DFT results

CrPt₂Au (P4/mmm) by r2SCAN meta-GGA -> mean interband ε2 from 800 to 2500 nm 35